DFT results

amorphous oxide with a metal composition of In:Ga:Zn = 2:1:3, O atom (bonded to 2 In, 1 Ga and 1 Zn; 3.47 Å from the defect) at an O vacancy holding two H (charge +2; as one H on metal and a hydroxyl; the missing O was bonded to 1 In and 3 Zn; nearest metals Zn at 1.7 Å, Zn at 2.2 Å, Zn at 2.2 Å, In at 2.5 Å and Zn at 3.0 Å) | r2SCAN meta-GGA (remark: such values missed their lab check; a learned potential made the glass) | quadrupole coupling C_Q of ¹⁷O: -2.71 MHz | field-gradient asymmetry η: 0.87